Computed values

At the DFT (r2SCAN) level, CsSrH3 [Pm-3m] shows a crystallographic density Dx of 3.22 g/cm3, an energy above the lowest-energy combination of other phases of 23 meV/atom and a crystal binding energy relative to isolated atoms of 2.38 eV per atom.

At the DFT (r2SCAN) level, ZrTi2Al [Cmcm] shows a crystallographic density Dx of 4.88 g/cm3, an energy above the lowest-energy combination of other phases of 23 meV/atom, a crystal binding energy relative to isolated atoms of 4.94 eV per atom and a DOS at EF of 0.44 per eV per atom.

At the r2SCAN+rVV10 level, KSc2F7 [C2/m] shows a crystallographic density Dx of 3.22 g/cm3, an energy above the lowest-energy combination of other phases of -12 meV/atom and a crystal binding energy relative to isolated atoms of 5.66 eV per atom.

According to DFT (r2SCAN), LaPd2Ga [Pnma] has a crystallographic density Dx of 8.81 g/cm3, an energy above the lowest-energy combination of other phases of -23 meV/atom, a crystal binding energy relative to isolated atoms of 4.64 eV per atom and a DOS at EF of 0.47 per eV per atom.